DFT results

PET-OMAD-S (machine-learned potential) run on PbMgSe2 [No. 164] finished: volume = 24.5 A^3/atom
PET-MAD-S 1.6 (machine-learned potential) run on TlCs3F4 [No. 160], (0001) in-plane biaxial strain of +2% finished: lowest q = 0 optical phonon frequency ν_opt (minus sign if imaginary) = 27.71 cm-1
PET-MAD-S 1.6 (machine-learned potential) run on Sn2SiGe3 [No. 8] finished: volume = 26.2 A^3/atom
r2SCAN run on MgKSb [No. 129] finished: E_form = -0.74 eV/atom
r2SCAN+D3(BJ)-ATM run on Ti2HfSiC4 [No. 156], (0001) in-plane biaxial strain of +1.6% (remark: doubtful) finished: static relative permittivity = 22.9
r2SCAN+D4 run on NaSbO2 [No. 15] finished: volume = 15.1 A^3/atom
r2SCAN run on FeNaS3 [No. 148], (0001) in-plane biaxial strain of +1% finished: lowest q = 0 optical phonon frequency ν_opt (minus sign if imaginary) = 81.65 cm-1
SOGGA11 run on Ni9Pt2Mn [No. 164] finished: magnetization M = 0.83 μB/atom
r2SCAN run on Al4N3P [No. 156], pressurized to 9 GPa finished: relative volume change = -5.032 %
AM05 run on AlAuSiSe4 [No. 82] finished: volume = 23.8 A^3/atom
MACE-MPA-0 (machine-learned potential) run on GaLi2BTe4 [No. 82] finished: elastic modulus C44 = 17.73 GPa, Poisson's ratio (Hill) = 0.313, longitudinal wave velocity of the polycrystalline aggregate = 3.144 km s⁻¹, polycrystalline transverse sound velocity = 1.641 km s⁻¹, θD^el = 181.6 K
WC run on Cu3Ir [No. 47], at the lattice parameters of IrRh3 finished: electronic density of states near the Fermi level (within about 0.2 eV) = 0.928 states/eV per atom, average vF = 3.422 10⁵ m/s
WC run on Mn3CrRu4 [Im-3m] finished: electronic density of states near the Fermi level (within about 0.2 eV) = 0.821 states/eV per atom, spin polarisation near the Fermi level = 28.72 %, maximum spin magnetic moment on a single atom = 2.946 μB
r2SCAN run on CrW2Si2C5 [No. 156], at the lattice parameters of W2HfSi2C5 finished: lowest q = 0 optical phonon frequency ν_opt (minus sign if imaginary) = 56.95 cm-1
HSE06 run on Zn3CdS2Se2 [No. 6] (remark: without LO-TO splitting) finished: ω_max(Γ) = 315 cm-1
r2SCAN run on Co4RhNb [No. 216] (remark: doubtful) finished: isotropic shear modulus μ (Hill approximation) = 84.74 GPa, VRH-averaged elastic modulus E = 225.6 GPa, elastic modulus C11 = 328.2 GPa, elastic modulus C12 = 170.1 GPa, elastic modulus C44 = 88.72 GPa, Poisson's ratio (Hill) = 0.331
TPSS run on CsI [Fm-3m] (remark: doubtful: it includes the strain energy of another functional's geometry) finished: total energy with respect to the CsCl structure type = -35.06 meV/atom
r2SCANh run on Pb2TlKCl6 [No. 146] finished: calculated minimum direct energy gap = 4.097 eV
HSE06 run on Li3Fr2IBr4 [No. 8] (remark: doubtful: it includes the strain energy of another functional's geometry) finished: formation energy referenced to the C2/m phases of Fr2Li3I5 and Fr2Li3Br5 = 3.343 meV/atom
HSE06 run on ZnBeSe2 [No. 26] finished: a = 3.806 Å, unit-cell parameter b = 6.660 Å, c-axis lattice parameter = 6.296 Å, ρ = 4.836 g/cm3, mean nearest-neighbor separation = 2.291 Å
PBEsol run on AlInTaHf [No. 99] finished: bulk modulus B = 132 GPa
PBEsol run on AuBa2As [No. 166] finished: bulk modulus B = 28 GPa
PET-OMAD-S+D3(BJ) (machine-learned potential) run on Cd4MgSeTe4 [No. 160] finished: E_form = -0.40 eV/atom
SevenNet-l3i5 (machine-learned potential) run on MgHfIrGa [F-43m] finished: E_form = -0.55 eV/atom